DFT results

Calculations on a neutral Te-on-Se antisite (site 2 of 3) in Mo4SSe3Te4 (P3m1) (48-atom cell, from the pure elements) with r2SCAN (remark: doubtful: it includes the strain energy of another functional's geometry) yield a formation enthalpy of 0.66 eV. With PBE+D3, we obtain for a neutral silicon vacancy (V_Si) (site 2 of 2) in Ge1 O8 Si3 (C2) (48-atom supercell, elemental reference states) (remark: doubtful: it includes the strain energy of another functional's geometry) a formation enthalpy of 15.79 eV. Calculations on a neutral N vacancy in Fe3N (P6322) (24-atom cell, Fe-rich) with PBE yield a formation enthalpy of 0.57 eV. Calculations on a neutral H interstitial in M'-YTaO4 (P2/c) (24-atom cell, from the pure elements) with PET-OMat-S (machine-learned potential) yield a formation enthalpy of 1.39 eV. With PBE, we obtain for a neutral silicon antisite on the magnesium site (Si_Mg) (6-fold site) in Mg4 O8 Si1 Sn1 (P2/m) (28-atom supercell, elemental reference states) a formation enthalpy of 4.99 eV. With r2SCAN, we obtain for a neutral Hf vacancy in HfZrC2 (R-3m) (under +1% of biaxial strain in the (0001) plane ({111} on the underlying cubic axes), 32-atom cell, from the pure elements) a formation enthalpy of 10.01 eV. With PBE, we obtain for a neutral aluminum vacancy (V_Al) in Al1 C1 Hf1 Nb1 (P-3m1) (32-atom supercell, elemental reference states) (remark: doubtful: it includes the strain energy of another functional's geometry) a formation enthalpy of 3.14 eV. With PBE+D4, we obtain for a neutral aluminum vacancy (V_Al) (site 1 of 2) in Al2 In1 N3 (Cmc21) (24-atom supercell, elemental reference states) (remark: doubtful: it includes the strain energy of another functional's geometry) a formation enthalpy of 8.93 eV. With PET-OMat-S (machine-learned potential), we obtain for a neutral ruthenium antisite on the tantalum site (Ru_Ta) in N1 Ru1 Ta1 (P4/nmm) (24-atom supercell, elemental reference states) a formation enthalpy of 3.58 eV. With LDA, we obtain for a neutral bismuth vacancy (V_Bi) (site 1 of 2) in Bi4 Ge1 Te7 (P-3m1) (36-atom supercell, elemental reference states) (remark: doubtful: it includes the strain energy of another functional's geometry) a formation enthalpy of 3.11 eV. With PBEsol, we obtain for a neutral lutetium vacancy (V_Lu) in Cu1 Lu1 S3 Sr1 (Cmcm) (36-atom supercell, elemental reference states) (remark: doubtful) a formation enthalpy of 7.64 eV. Calculations on a neutral selenium antisite on the zirconium site (Se_Zr) in S1 Se1 Zr1 (P63mc) (24-atom supercell, elemental reference states) with PET-OMat-S (machine-learned potential) (remark: doubtful: it includes the strain energy of another functional's geometry) yield a formation enthalpy of 4.90 eV. With r2SCAN, we obtain for a neutral gallium vacancy (V_Ga) (site 2 of 2) in defect chalcopyrite ZnGa2S4 (I-4) (35-atom supercell, elemental reference states) a formation enthalpy of 5.79 eV. With PBE+D3(BJ), we obtain for a neutral zinc vacancy (V_Zn) (site 3 of 3) in 6H-ZnS (supercell of 36 atoms, under zinc-rich conditions) (remark: doubtful: it includes the strain energy of another functional's geometry) a formation enthalpy of 4.07 eV. Calculations on a neutral Tl vacancy in Tl3SbS3 (R3m) (28-atom cell, from the pure elements) with rev-vdW-DF2 (remark: doubtful: it includes the strain energy of another functional's geometry) yield a formation enthalpy of 1.75 eV. Calculations on a neutral Nb-on-Ta antisite in TaNbAl6 (Cmmm) (32-atom cell, from the pure elements) with PBEsol yield a formation enthalpy of -0.43 eV. With r²SCAN+rVV10, we obtain for a neutral H interstitial in Nb5Te4 (I4/m) (27-atom cell, Nb-rich) (remark: doubtful: it includes the strain energy of another functional's geometry) a formation enthalpy of 0.00 eV. Calculations on neutral interstitial hydrogen (H_i) in S1 Se1 Sn1 (P3m1) (36-atom supercell, elemental reference states) with PBE+D3(BJ) yield a formation enthalpy of 0.55 eV. With PBE, we obtain for a neutral cadmium antisite on the selenium site (Cd_Se) (next to 1 Cd and 3 Zn) in Cd3 Se2 Te2 Zn1 (P3m1) (32-atom supercell, elemental reference states) a formation enthalpy of 2.80 eV. With PBE, we obtain for the neutral phosphorus self-interstitial (P_i) in Al2 As2 Ga1 P1 (Pm) (24-atom supercell, elemental reference states) a formation enthalpy of 3.02 eV. With r2SCAN, we obtain for a neutral Ga vacancy in zinc-blende GaP (F-43m) (32-atom cell, P-rich) (remark: doubtful: it includes the strain energy of another functional's geometry) a formation enthalpy of 3.87 eV. With PBEsol, we obtain for a neutral gallium vacancy (V_Ga) (next to 2 As and 2 P) in As2 Ga3 In1 P2 (Pmm2) (32-atom supercell at +1% (001) epitaxial strain ({001} in tetragonal indexing), pure-element chemical potentials) a formation enthalpy of 3.70 eV. With LDA, we obtain for a neutral tungsten antisite on the sulfur site (W_S) (next to 3 Mo) in Mo1 S2 Te2 W1 (P3m1) (24-atom supercell, elemental reference states) (remark: doubtful: it includes the strain energy of another functional's geometry) a formation enthalpy of 6.08 eV. With PET-OMat-S (machine-learned potential), we obtain for a neutral platinum vacancy (V_Pt) (5-fold site) in Pt2 Si2 Y1 (P4/nmm) (30-atom supercell, elemental reference states) a formation enthalpy of 3.06 eV. Calculations on a neutral antimony vacancy (V_Sb) in PbSb2O6-type SrSb2O6 (27-atom supercell, elemental reference states) with PBEsol+D3 yield a formation enthalpy of 12.80 eV. Calculations on a neutral phosphorus vacancy (V_P) in a sheet of Fe1 P1 Te3 (30-atom supercell, elemental reference states) with r2SCAN (remark: doubtful: it includes the strain energy of another functional's geometry) yield a formation enthalpy of 0.07 eV. Calculations on a neutral nitrogen vacancy (V_N) in C1 Hf1 N1 Ti1 (P4/mmm) (32-atom supercell, elemental reference states) with SCAN (remark: doubtful: it includes the strain energy of another functional's geometry) yield a formation enthalpy of 3.16 eV. Calculations on a neutral nickel antisite on the boron site (Ni_B) in B2 C1 La1 Ni2 (I4/mmm) (30-atom supercell, elemental reference states) with LAK (remark: doubtful: it includes the strain energy of another functional's geometry) yield a formation enthalpy of 2.39 eV. Calculations on a neutral tin vacancy (V_Sn) in Ti2CSn MAX phase (P63/mmc) (32-atom supercell, elemental reference states) with r²SCAN+rVV10 (remark: doubtful: it includes the strain energy of another functional's geometry) yield a formation enthalpy of 2.06 eV. Calculations on a neutral indium antisite on the aluminum site (In_Al) in Al2 In3 P5 (Imm2) (30-atom supercell, elemental reference states) with r2SCAN (remark: doubtful: it includes the strain energy of another functional's geometry) yield a formation enthalpy of 0.63 eV. Calculations on a neutral aluminum antisite on the titanium site (Al_Ti) (6-fold site) in Al1 C2 Nb2 Ti1 (P3m1) (48-atom supercell, elemental reference states) with PET-MAD-S 1.6 (machine-learned potential) yield a formation enthalpy of 2.96 eV. With LAK, we obtain for a neutral nitrogen vacancy (V_N) in γ-Si3N4 (supercell of 28 atoms, under nitrogen-rich conditions) (remark: doubtful: it includes the strain energy of another functional's geometry) a formation enthalpy of 5.68 eV.